Computed values

Compound & Symmetry & System & Functional & Calculated band gap [eV] \\
\hline
MoReS2Te2 & No. 44 & (110) surface, 10.2 Å thick film & PBE & 0.2 \\